| Formula | Symmetry | Case | Functional | Effective mass of electrons [m0] |
|---|---|---|---|---|
| KMgScN2 (potassium magnesium scandium nitride) | P-4m2 | at 3 GPa | mBJ | 0.52 |